Calculated properties

r2SCAN+rVV10 predicts that the reaction OH* + CF3COOH → O2CCF3* + H2O (surface group's replacement) on α-cristobalite SiO2(101) with 4.9 single silanols per nm² (1.63 nm² cell) (remark: not checked against measurements; a higher saddle may lie on the way; the saddle covers only a later part of the step) has a transition-state energy relative to the adsorbed state of 1.06 eV, a ΔE‡ measured from the infinitely separated reactants of 0.14 eV and an E_a,rev (from adsorbed products) of 0.64 eV.